First-principles data

non-crystalline InGaZnO4, O atom (bonded to 1 In, 1 Ga and 1 Zn; 3.09 Å from the defect) at an O vacancy holding two H (charge +2; as one H on metal and a hydroxyl; the missing O was bonded to 2 In and 1 Zn; nearest metals In at 2.0 Å, In at 2.3 Å, Zn at 2.7 Å, Ga at 3.4 Å and Ga at 3.6 Å); LAK on r2SCAN geometries (remark: such values missed their lab check; a learned potential made the glass; the structure isn't a minimum in HSE06); quadrupole coupling C_Q of ¹⁷O: 4.71 MHz
CH3C(O)CHC(CH2)O* dissociation to CH3CCHC(CH2)O* + O* on the NiSi(111) surface exposing both Ni and Si; harmonic transition-state theory on rev-vdW-DF2 (remark: this method missed its lab check on barriers; the barrier may be far too high, as the path may not begin at the reactant's lowest pose); log10 of the forward rate constant in s⁻¹ (200 °C): 5.6; log10 of the forward rate constant in s⁻¹ (300 °C): 7.0; log10 of the forward rate constant in s⁻¹ (400 °C): 7.9; log10 of the backward rate constant in s⁻¹ (300 °C, per site at unit coverages): 0.5
model SiOCH: methylated a-SiO2, 2.8 Si-CH3 nm⁻², 1.4 OH nm⁻², reaction Mo(PhEt)2 → Mo(PhEt)* + PhEt (Mo(PhEt)2 = bis(ethylbenzene)molybdenum), 1.45 nm² cell; r2SCAN+rVV10 (remark: this method missed its lab check on barriers; a higher saddle may lie on the way; a lower path may exist; an approximate top, which may be no true saddle; one patch of a glass that a learned potential made; the saddle covers only part of the step; the saddle may be that of another motion; the slab may have a lower form); activation barrier (from the adsorbed state): 2.41 eV; transition-state energy (relative to the separated reactants): 1.51 eV
MoCl4(ads) on Mo(321); detailed balance with unit sticking on optB88-vdW//rev-vdW-DF2 (remark: the same calculation in rev-vdW-DF2 missed its lab check on binding energies; some starts fell apart, so it may be short-lived); log10 of the desorption rate constant in s⁻¹ (200 °C): -44.1; log10 of the desorption rate constant in s⁻¹ (300 °C): -33.3; log10 of the desorption rate constant in s⁻¹ (400 °C): -25.8